Relaxed structures from a DFT study of interstitial H at the As core of the 90° Shockley partial in AlAs (F-43m)

They can include metastable forms and reference structures, such as a clean host or a free molecule. Learned potentials proposed many of the starting structures, and made any amorphous part.

The defect in the dipole's cell (Al288As288H, charge -2, net moment 1 μB), relaxed in r2SCAN:
577
Lattice="19.6482 -19.728 0.0167 22.0094 19.728 -0.0284 0 0 16.0645" pbc="T T T"
As 10.986 -10.274 0.01
As 17.979 -10.27 0.006
As 24.899 -10.244 0.008
Al 20.303 -9.448 0.01
Al 27.21 -9.441 0.002
As 20.341 -6.988 0.016
As 27.232 -6.992 0.018
Al 15.717 -6.151 0.004
Al 22.663 -6.155 0.018
Al 29.542 -6.199 0.032
Al 8.611 -6.128 0.01
As 8.518 -3.67 0.013
As 15.85 -3.695 0.004
As 22.787 -3.697 0.027
As 29.599 -3.745 0.034
Al 18.213 -2.873 0.018
Al 25.113 -2.858 0.025
As 18.579 -0.431 0.014
As 25.45 -0.41 0.018
Al 1.109 0.418 -0.001
Al 7.932 0.405 0.037
Al 20.904 0.417 0.02
As 28.21 2.847 0.007
As 21.195 2.871 0.015
As 14.399 3.013 -0.009
Al 30.608 3.616 0.041
Al 23.53 3.703 0.02
Al 16.686 3.752 0.01
As 30.642 6.108 0.006
As 16.754 6.193 0.01
As 23.636 6.167 0.01
Al 19.05 6.999 0.006
Al 25.968 6.982 0.013
Al 32.979 6.958 -0.017
As 12.15 9.43 -0.002
As 26 9.45 -0.002
As 19.068 9.452 0
Al 14.463 10.196 0.009
Al 21.368 10.281 -0.008
Al 28.328 10.273 0
As 14.447 12.631 0.025
As 28.3 12.742 -0.016
Al 23.633 13.568 -0.023
Al 31.92 -3.033 0.14
As 3.446 -0.415 0.063
Al 13.968 0.615 0.261
As 32.498 -0.623 0.532
Al 11.645 0.608 1.367
As 34.8 -0.622 1.657
As 12.257 -3.58 1.86
As 10.963 2.934 1.926
As 16.976 -16.844 1.994
Al 19.287 -16.013 2.007
As 19.174 -13.555 2.01
As 26.064 -13.519 1.994
Al 14.471 -12.769 2.007
Al 21.486 -12.731 2.014
As 14.474 -10.283 2.007
As 21.455 -10.272 2.015
As 28.334 -10.268 2.007
Al 16.811 -9.451 2.016
Al 30.647 -9.504 2.021
Al 9.826 -9.409 2.024
Al 23.764 -9.435 2.02
As 30.635 -7.071 2.036
As 16.856 -6.981 2.025
As 23.798 -6.981 2.024
As 9.841 -6.912 2.016
Al 19.196 -6.161 2.026
Al 26.11 -6.157 2.025
Al 12.191 -6.065 1.95
As 5.034 -3.67 2.015
As 19.331 -3.7 2.038
As 26.213 -3.701 2.033
Al 35.162 -3.053 1.959
Al 21.676 -2.86 2.037
Al 28.532 -2.896 2.044
Al 14.7 -2.82 1.993
As 22 -0.409 2.044
As 28.787 -0.433 2.031
Al 4.649 0.426 2.048
Al 17.538 0.403 2.048
Al 24.357 0.423 2.041
Al 39.346 0.433 1.953
As 4.226 2.873 1.994
As 17.765 2.863 2.018
As 24.685 2.878 2.028
Al 34.181 3.57 1.979
Al 20.07 3.699 2.025
Al 27.06 3.667 2.038
Al 6.488 3.761 1.963
Al 13.231 3.795 1.978
As 27.136 6.146 2.02
As 34.145 6.074 1.982
As 13.293 6.231 2.011
As 20.178 6.161 2.015
Al 29.484 6.947 2.031
Al 8.713 7.021 1.964
Al 15.604 6.982 2.017
Al 22.489 6.995 2.016
As 15.614 9.423 2.024
As 29.514 9.44 2.007
As 22.523 9.46 2.003
Al 17.908 10.25 2.008
Al 24.84 10.288 2.003
As 17.871 12.703 1.998
As 24.812 12.755 1.99
Al 20.16 13.545 1.986
Al 27.133 13.592 1.994
As 20.048 16.002 1.965
Al 22.332 16.848 1.968
As 22.011 19.304 1.974
Al 32.949 -6.352 2.066
As 32.929 -3.94 2.137
Al 7.359 -2.791 2.054
As 15.262 -0.425 2.071
As 31.746 2.799 2.08
As 7.028 -0.341 2.177
Al 31.071 0.414 2.201
H 33.287 -0.697 3.628
As 11.789 -0.391 3.68
Al 35.757 0.387 3.844
Al 11.2 -2.763 3.929
As 38.145 -0.426 3.896
As 20.444 -16.849 4.013
Al 22.744 -16.018 4.022
As 15.672 -13.574 4.01
As 22.633 -13.561 4.021
Al 17.999 -12.743 4.016
Al 24.931 -12.729 4.018
As 10.99 -10.286 4.024
As 17.98 -10.28 4.019
As 24.892 -10.277 4.024
Al 20.304 -9.452 4.024
Al 27.195 -9.466 4.02
Al 13.312 -9.409 4.008
As 20.35 -6.992 4.028
As 27.196 -7.027 4.035
As 13.335 -6.917 3.991
Al 29.502 -6.26 4.045
Al 22.67 -6.152 4.032
Al 15.695 -6.128 4.03
Al 8.684 -6.012 4.027
As 36.283 -3.766 4.01
As 15.796 -3.661 4.045
As 22.805 -3.696 4.038
As 8.714 -3.494 4.033
Al 3.798 -2.872 4.014
Al 18.181 -2.858 4.04
As 3.453 -0.419 4.011
Al 1.134 0.425 3.99
Al 14.085 0.389 4.046
As 35.439 2.836 3.968
As 14.32 2.862 3.972
As 21.202 2.873 4.033
As 7.561 3.017 3.997
Al 16.621 3.679 4.016
Al 23.537 3.708 4.034
Al 37.777 3.688 3.965
Al 9.862 3.79 3.954
As 16.723 6.137 4.022
As 9.856 6.235 3.966
As 23.646 6.176 4.022
Al 32.983 6.944 4.001
Al 12.154 7.021 4.013
Al 19.026 6.967 4.02
Al 25.979 6.999 4.021
As 19.056 9.424 4.011
As 12.149 9.456 4.022
As 26.022 9.475 4.009
Al 14.467 10.205 4.038
Al 21.357 10.265 4.01
Al 28.355 10.314 4.008
As 21.319 12.726 3.995
As 28.362 12.804 3.996
Al 16.718 13.505 4.008
Al 23.624 13.557 3.994
As 23.505 16.016 3.979
Al 18.883 16.847 3.959
As 29.487 -3.834 4.074
Al 31.77 -3.124 4.128
Al 25.132 -2.856 4.054
As 18.552 -0.415 4.102
As 25.466 -0.411 4.052
Al 20.89 0.419 4.064
As 28.207 2.829 4.065
Al 30.602 3.598 4.111
As 30.646 6.094 4.057
As 14.45 12.636 4.062
As 31.88 -0.683 4.217
Al 27.842 0.357 4.163
Al 8.048 0.618 4.27
Al 10.366 0.606 5.385
As 34.885 -0.453 5.936
Al 39.305 0.418 5.924
As 10.976 2.94 5.941
As 16.953 -16.854 6.005
Al 19.273 -16.025 6.018
As 19.166 -13.564 6.026
As 26.063 -13.518 6.04
Al 14.497 -12.74 6.019
Al 21.48 -12.738 6.029
As 14.486 -10.264 6.012
As 21.45 -10.277 6.033
As 28.34 -10.266 6.027
Al 30.649 -9.484 6.046
Al 9.827 -9.411 6.03
Al 16.821 -9.447 6.025
Al 23.758 -9.439 6.03
As 16.866 -6.984 6.024
As 23.792 -6.985 6.042
As 9.84 -6.916 6.031
Al 19.204 -6.163 6.034
Al 26.105 -6.163 6.047
Al 12.187 -6.067 6.019
As 5.012 -3.703 6.013
As 19.338 -3.707 6.035
As 12.246 -3.578 6.023
Al 21.68 -2.866 6.043
Al 35.136 -2.918 6.007
Al 7.324 -2.809 6.024
Al 24.348 0.424 6.049
As 4.217 2.879 6.02
As 17.739 2.859 6.032
As 24.676 2.882 6.044
Al 34.244 3.648 6.018
Al 13.264 3.728 5.988
Al 20.058 3.688 6.034
Al 6.489 3.762 6.03
As 34.185 6.128 6.007
As 13.288 6.18 6.007
As 20.171 6.153 6.029
As 27.127 6.168 6.034
Al 8.716 7.018 5.985
Al 15.595 6.962 6.03
Al 22.486 6.986 6.028
Al 29.472 6.972 6.044
As 15.614 9.406 6.039
As 22.519 9.45 6.018
As 29.509 9.457 6.021
Al 17.909 10.236 6.018
Al 24.837 10.275 6.016
As 17.879 12.686 6.004
As 24.803 12.738 6.002
Al 20.16 13.551 5.999
Al 27.123 13.568 5.999
As 20.046 16.014 5.972
Al 22.332 16.857 5.982
As 22.014 19.317 5.963
As 30.641 -7.049 6.057
Al 32.949 -6.294 6.084
As 32.922 -3.861 6.129
As 26.209 -3.716 6.064
Al 14.659 -2.798 6.071
Al 28.503 -2.827 6.081
As 29.076 -0.473 6.087
As 6.754 -0.41 6.1
As 22.02 -0.419 6.051
Al 4.484 0.417 6.056
Al 17.363 0.413 6.094
As 31.911 2.777 6.115
Al 27.039 3.696 6.052
As 14.977 -0.351 6.197
Al 32.533 0.369 6.319
As 10.223 -0.406 7.682
Al 10.837 -2.787 7.936
Al 35.991 0.397 7.896
As 20.432 -16.853 8.029
Al 22.731 -16.02 8.038
As 15.678 -13.558 8.03
As 22.632 -13.558 8.038
Al 18.003 -12.734 8.036
Al 24.921 -12.693 8.034
As 10.985 -10.279 8.041
As 17.978 -10.271 8.038
As 24.897 -10.246 8.04
Al 13.318 -9.437 8.024
Al 20.302 -9.448 8.042
Al 27.208 -9.443 8.035
As 13.364 -6.961 8.006
As 20.341 -6.988 8.048
Al 15.715 -6.153 8.035
Al 8.611 -6.128 8.041
As 36.293 -3.802 7.984
As 8.519 -3.67 8.045
As 15.848 -3.696 8.035
Al 3.819 -2.863 8.03
Al 18.211 -2.874 8.047
As 18.574 -0.432 8.043
As 38.295 -0.437 7.972
Al 1.112 0.419 8.032
Al 20.898 0.417 8.045
Al 27.808 0.364 7.962
As 28.196 2.833 8.046
As 35.473 2.831 8.017
As 7.626 2.881 8.01
As 21.194 2.871 8.045
As 14.399 3.013 8.023
Al 37.789 3.706 7.999
Al 9.881 3.772 7.955
Al 16.686 3.752 8.041
As 30.641 6.091 8.042
As 9.852 6.215 7.988
As 16.754 6.193 8.042
As 23.636 6.168 8.041
Al 12.158 6.99 8.016
Al 19.051 6.999 8.037
Al 25.968 6.983 8.045
Al 32.975 6.952 8.015
As 12.151 9.429 8.027
As 19.068 9.451 8.031
As 25.999 9.451 8.03
Al 14.461 10.203 8.045
Al 21.369 10.281 8.024
Al 28.328 10.273 8.032
As 21.327 12.74 8.009
As 28.301 12.741 8.016
Al 16.724 13.481 8.007
Al 23.633 13.567 8.009
As 23.519 16.027 7.992
Al 18.893 16.826 7.987
As 27.228 -6.995 8.051
Al 22.662 -6.155 8.05
Al 29.537 -6.204 8.067
As 29.585 -3.756 8.075
As 22.785 -3.698 8.059
Al 25.109 -2.856 8.057
As 3.448 -0.415 8.095
As 25.439 -0.41 8.057
Al 7.933 0.405 8.068
Al 30.594 3.592 8.083
Al 23.529 3.703 8.05
As 14.442 12.641 8.069
Al 31.9 -3.045 8.192
Al 13.968 0.615 8.293
As 32.438 -0.635 8.612
Al 11.646 0.608 9.399
As 34.736 -0.626 9.728
As 12.256 -3.58 9.892
As 16.979 -16.844 10.025
Al 19.288 -16.013 10.038
As 19.174 -13.555 10.042
As 26.064 -13.521 10.026
Al 14.47 -12.766 10.039
Al 21.486 -12.731 10.045
As 14.473 -10.282 10.039
As 21.454 -10.273 10.047
As 28.335 -10.271 10.039
Al 16.81 -9.451 10.048
As 9.841 -6.912 10.047
Al 12.19 -6.065 9.982
As 5.036 -3.67 10.047
Al 35.151 -3.047 9.998
Al 14.7 -2.821 10.025
As 28.798 -0.438 10.042
Al 39.352 0.432 9.986
As 4.226 2.872 10.026
As 10.963 2.934 9.958
As 17.765 2.862 10.049
Al 34.177 3.579 10.017
Al 6.488 3.76 9.995
Al 13.231 3.795 10.01
As 34.144 6.081 10.016
As 13.293 6.231 10.042
As 20.178 6.16 10.046
Al 8.713 7.019 9.996
Al 15.604 6.981 10.049
Al 22.489 6.995 10.047
As 29.514 9.438 10.039
As 22.523 9.459 10.035
Al 17.909 10.248 10.039
Al 24.84 10.288 10.035
As 17.873 12.7 10.026
As 24.813 12.754 10.021
Al 20.161 13.544 10.018
Al 27.134 13.592 10.025
As 20.051 16.001 9.996
Al 22.334 16.848 9.999
As 22.016 19.304 10.006
Al 30.649 -9.511 10.051
Al 9.826 -9.408 10.054
Al 23.762 -9.437 10.052
As 30.637 -7.081 10.064
As 16.855 -6.981 10.057
As 23.795 -6.983 10.056
Al 32.942 -6.336 10.113
Al 19.195 -6.161 10.058
Al 26.107 -6.159 10.058
As 19.326 -3.7 10.069
As 26.208 -3.705 10.064
Al 21.669 -2.861 10.067
Al 28.527 -2.896 10.086
Al 7.36 -2.791 10.086
As 15.262 -0.425 10.103
As 21.982 -0.41 10.073
Al 4.651 0.426 10.08
Al 17.538 0.402 10.079
Al 24.331 0.428 10.062
As 31.754 2.783 10.121
As 24.68 2.88 10.061
Al 20.07 3.698 10.056
Al 27.057 3.671 10.066
As 27.134 6.149 10.053
Al 29.484 6.944 10.061
As 15.615 9.422 10.055
As 32.918 -3.92 10.197
As 7.03 -0.341 10.209
Al 31.1 0.392 10.366
As 11.79 -0.391 11.712
Al 35.741 0.4 11.843
As 38.138 -0.423 11.918
As 20.445 -16.849 12.044
As 15.674 -13.571 12.041
Al 18 -12.742 12.048
Al 13.312 -9.406 12.04
As 13.335 -6.915 12.024
As 36.291 -3.776 12.033
Al 3.8 -2.873 12.046
Al 11.201 -2.763 11.961
As 3.457 -0.42 12.043
Al 1.139 0.425 12.02
As 35.445 2.848 11.999
As 14.319 2.862 12.004
As 7.561 3.016 12.03
Al 16.621 3.677 12.048
Al 37.783 3.692 11.995
Al 9.862 3.789 11.987
As 9.855 6.233 11.998
Al 12.154 7.018 12.046
Al 32.982 6.952 12.032
As 19.057 9.422 12.043
As 26.021 9.476 12.041
Al 21.358 10.264 12.042
Al 28.354 10.315 12.038
As 21.321 12.725 12.026
As 28.362 12.805 12.028
Al 16.722 13.498 12.037
Al 23.625 13.556 12.026
As 23.507 16.015 12.01
Al 18.885 16.85 11.987
Al 22.745 -16.019 12.054
As 22.632 -13.562 12.053
Al 24.93 -12.731 12.05
As 10.989 -10.28 12.056
As 17.98 -10.279 12.051
As 24.89 -10.28 12.056
Al 20.303 -9.453 12.055
Al 27.194 -9.472 12.051
As 20.347 -6.993 12.06
As 27.194 -7.035 12.065
Al 29.503 -6.28 12.071
Al 22.666 -6.154 12.063
Al 15.695 -6.127 12.062
Al 8.685 -6.011 12.058
As 29.513 -3.862 12.087
As 15.796 -3.66 12.077
As 22.795 -3.698 12.069
As 8.715 -3.494 12.066
Al 18.18 -2.858 12.073
Al 25.12 -2.862 12.077
As 18.55 -0.415 12.136
As 25.425 -0.413 12.073
Al 14.086 0.388 12.079
Al 20.886 0.42 12.098
Al 27.78 0.368 12.109
As 28.208 2.831 12.092
As 21.201 2.874 12.066
Al 30.614 3.599 12.141
Al 23.534 3.71 12.065
As 16.724 6.135 12.053
As 30.646 6.096 12.089
As 23.645 6.177 12.055
Al 19.027 6.965 12.052
Al 25.978 7.001 12.053
As 12.149 9.453 12.054
Al 14.467 10.201 12.069
As 14.453 12.631 12.093
Al 31.772 -3.037 12.183
Al 8.048 0.618 12.303
As 31.46 -0.65 12.526
Al 10.366 0.605 13.418
As 34.908 -0.479 13.91
Al 39.31 0.417 13.942
As 16.956 -16.855 14.035
Al 19.275 -16.026 14.05
Al 14.505 -12.731 14.05
As 14.489 -10.258 14.044
As 5.012 -3.703 14.046
Al 35.14 -2.944 14.026
As 28.951 -0.521 14.043
As 10.976 2.939 13.973
Al 13.264 3.727 14.021
Al 34.256 3.676 14.045
As 34.192 6.149 14.036
As 13.287 6.179 14.041
Al 8.716 7.016 14.018
Al 17.911 10.232 14.049
Al 24.837 10.275 14.049
As 17.883 12.682 14.034
As 24.803 12.738 14.035
Al 20.162 13.551 14.029
Al 27.123 13.568 14.031
As 20.049 16.014 14
Al 22.334 16.857 14.013
As 22.018 19.317 13.99
As 19.166 -13.564 14.058
As 26.063 -13.519 14.073
Al 21.48 -12.74 14.062
As 21.448 -10.28 14.065
As 28.339 -10.268 14.059
Al 30.649 -9.488 14.08
Al 9.827 -9.408 14.063
Al 16.824 -9.443 14.058
Al 23.756 -9.444 14.062
As 30.642 -7.054 14.089
As 16.868 -6.981 14.057
As 23.785 -6.992 14.073
As 9.84 -6.913 14.064
Al 32.949 -6.298 14.109
Al 19.204 -6.162 14.067
Al 26.097 -6.178 14.076
Al 12.188 -6.065 14.052
As 32.925 -3.867 14.15
As 19.338 -3.706 14.068
As 26.188 -3.733 14.089
As 12.246 -3.577 14.056
Al 21.679 -2.866 14.077
Al 28.489 -2.904 14.08
Al 7.324 -2.81 14.057
Al 14.66 -2.798 14.104
As 6.754 -0.41 14.133
As 22.017 -0.419 14.086
Al 4.484 0.417 14.089
Al 17.365 0.413 14.129
Al 24.342 0.429 14.082
As 31.934 2.8 14.148
As 4.217 2.878 14.052
As 17.739 2.859 14.065
As 24.675 2.884 14.076
Al 20.057 3.688 14.068
Al 27.037 3.696 14.076
Al 6.488 3.761 14.063
As 20.171 6.153 14.063
As 27.127 6.168 14.066
Al 15.596 6.958 14.061
Al 22.485 6.986 14.062
Al 29.471 6.978 14.072
As 15.616 9.4 14.069
As 22.519 9.45 14.051
As 29.508 9.461 14.052
As 14.979 -0.351 14.231
Al 32.643 0.406 14.32
As 10.222 -0.406 15.716
Al 36.01 0.405 15.869
As 13.366 -6.959 16.039
As 36.3 -3.808 16.01
Al 10.837 -2.787 15.969
As 38.306 -0.437 15.993
Al 27.817 0.39 16.018
As 35.477 2.832 16.036
As 7.626 2.881 16.043
Al 37.794 3.707 16.028
Al 9.88 3.771 15.988
As 9.851 6.215 16.021
As 21.327 12.741 16.042
Al 16.728 13.475 16.037
As 23.518 16.027 16.025
Al 18.898 16.825 16.014
As 20.432 -16.853 16.062
Al 22.73 -16.02 16.071
As 15.68 -13.557 16.062
As 22.632 -13.558 16.071
Al 18.005 -12.734 16.068
Al 24.922 -12.692 16.067
Al 13.321 -9.434 16.057
Al 3.819 -2.863 16.063
Al 12.157 6.99 16.05
